When the (0001) surface of Au8AgZn6 (R-3) (10.6 Å film) is calculated with r²SCAN, the near-Fermi-level density of states (DOS, window half-width ≈ 0.2 eV) is 0.282 states/eV per atom.